DFT results

SiO₂/GaN (polar faces), added S atom (bonded to 3 Ga at 2.22 to 2.25 Å; 0.4 Å into the GaN from the interface at the N face (000-1) of GaN) at an N dangling bond (backed by three Ga) with S in place of the N (charge 0; 0.4 Å into the GaN from the interface at the N face (000-1) of GaN) in a stack; PBEsol ΔSCF on HSE06 geometries (remark: atoms' shifts narrowly missed their lab check; one small model of the interface); S 2p3/2 line position on the binding-energy scale (GaN VBM at zero, calibrated to one measured line) 160.96 eV
zinc-blende ZnS(110) at 1 ML H₂S (one per top Zn), a third of it split into SH and H, surface S atom (bonded to H and Zn, and to Al of the adsorbate; donating an H bond to S; level with the adsorbate-free surface's top heavy atom; one of 2 alike) beside the adsorbed product of the step S-H* + AlMe3 → S-AlMe2* + CH4, 0.82 nm⁻² coverage; r2SCAN ΔSCF on r2SCAN+rVV10 geometries (remark: its lab check passed, but had no case like this; the surface is metastable, as it has a lower form; the product may have lower forms); BE(S 2p3/2) relative to E_vac of the surface prior to adsorption (single-line experimental calibration) 167.20 eV; ΔBE(S 2p3/2) vs. the substrate peak 0.83 eV; S 2p3/2 XPS shift due to initial-state effects, measured from the substrate's own peak 0.09 eV; final-state contribution to the S 2p3/2 core-level shift relative to the substrate peak 0.74 eV
Cl-terminated Si(100)-(2×1) (one Cl per dimer atom), S atom (in Cl2S, which has no bond to the surface; bonded to 2 Cl) of reacted SOCl2 (split into Cl2S (with no bond to the surface) and O (on Si)), 0.85 nm⁻² coverage; PBEsol ΔSCF on r2SCAN+rVV10 geometries (remark: its lab check passed, but had no case like this; other products may be lower; less sure, as electrons probably drifted into a level that the hole pulls down); BE(S 2p3/2) relative to E_vac of the surface prior to adsorption (single-line experimental calibration) 170.08 eV
clean TiN(100), S atom (in SH; bonded to H, and to 2 Ti of the surface) of the adsorbed product of the step H2S → SH* + H* (H2S dissociates at a bond to H), 0.86 nm⁻² coverage; PBEsol ΔSCF on r2SCAN+rVV10 geometries (remark: its lab check passed, but had no case like this; the product may have lower forms); S 2p3/2 BE (vs. EF, one-point calibration to experiment) 161.80 eV
aminated monoclinic HfO2(001), with 3.8 bridging NH2 and 3.8 bridging OH per nm², S atom (bonded to 2 H, and to Hf of the surface; donating an H bond to O) of intact adsorbed H2S, coverage 0.95 per nm²; HSE06 ΔSCF on r2SCAN+rVV10 geometries (remark: its lab check passed, but had no case like this; the surface is metastable, as it has a lower form); BE(S 2p3/2) relative to E_vac of the surface prior to adsorption (single-line experimental calibration) 168.51 eV
bare monoclinic ZrO2(-111), S atom (in CH3S; bonded to C, and to 2 Zr of the surface; accepting an H bond from O) of reacted MeSH (split into CH3S (on Zr) and H (on O)), coverage 0.75 per nm²; HSE06 ΔSCF on r2SCAN+rVV10 geometries (remark: its lab check passed, but had no case like this; other products may be lower); BE(S 2p3/2) relative to E_vac of the surface prior to adsorption (single-line experimental calibration) 166.69 eV
α-cristobalite SiO₂(101) with OSiMe3 and OH coverages of 2.4 and 2.4 nm⁻², S atom (in F3S; bonded to 3 F, and to C of the surface) of reacted SF4 (split into CH3F3S (with CH3 from the slab, with no bond to the surface) and F (on Si)), 0.61 nm⁻² coverage; r2SCAN ΔSCF on r2SCAN+rVV10 geometries (remark: its lab check passed, but had no case like this; one of several forms of this termination; other products may be lower); BE(S 2p3/2) relative to E_vac of the surface prior to adsorption (single-line experimental calibration) 173.34 eV
hydroxyl-covered anatase TiO₂(001) with a terminal OH density of 4.7 × 10¹⁴ cm⁻², S atom (in SH; bonded to H, and to Ti of the surface; accepting an H bond from O) of the adsorbed product of the step OH* + H2S → SH* + H2O, 0.78 nm⁻² coverage; r2SCAN ΔSCF on r2SCAN+rVV10 geometries (remark: its lab check passed, but had no case like this; the real surface's full reconstruction is left out; the product may have lower forms); BE(S 2p3/2) relative to E_vac of the surface prior to adsorption (single-line experimental calibration) 167.43 eV